Simulation summary

MACE-MPA-0 (machine-learned potential) gives Mn3GaVSe8 (R3m) (-0.5% biaxial strain in the (0001) plane) an E_strained − E_unstrained of 0.301 meV/atom and an average in-plane stress (σxx + σyy)/2 (tensile > 0) of -0.453 GPa.
r2SCAN meta-GGA predicts that Hg2Zn2S3Te (R3m) (+1% biaxial strain in the (11-20) plane, other dimensions held) has an E_strained − E_unstrained of 1.730 meV/atom and an average in-plane stress (σxx + σyy)/2 (tensile > 0) of 1.298 GPa.
MEAM (force field) predicts that C4Si (R3m, No. 160) (under uniaxial strain of +1.2% in the [0001] direction) has an E_strained − E_unstrained of 1.920 meV/atom and a uniaxial stress σ (positive in tension) of 7.475 GPa.
r2SCAN meta-GGA gives ZrSnS4 (P-4m2) (-2% uniaxial strain along [001]) an E_strained − E_unstrained of 1.549 meV/atom and a uniaxial stress σ (positive in tension) of -1.002 GPa.
EAM (force field) gives FePt6Ni (P4/mmm, No. 123) ((001) plane strained biaxially by +4.5%, remaining dimensions unchanged) an E_strained − E_unstrained of 92.84 meV/atom and an average in-plane stress (σxx + σyy)/2 (tensile > 0) of 21.18 GPa.
PET-OMat-S+D3(BJ) (machine-learned potential) gives trippkeite (CuAs2O4) (under biaxial strain of -1.5% in the (110) plane) an E_strained − E_unstrained of 2.016 meV/atom and an average in-plane stress (σxx + σyy)/2 (tensile > 0) of -1.368 GPa.
GFN1-xTB (tight binding) predicts that W (Im-3m) (-1.5% uniaxial strain along [110]) has an E_strained − E_unstrained of 4.279 meV/atom and a uniaxial stress σ (positive in tension) of -5.612 GPa.
PET-OMat-S (machine-learned potential) predicts that Zr3Fe2Cu (Cmmm) (+2% biaxial strain in the (001) plane) has an E_strained − E_unstrained of 8.234 meV/atom and an average in-plane stress (σxx + σyy)/2 (tensile > 0) of 4.024 GPa.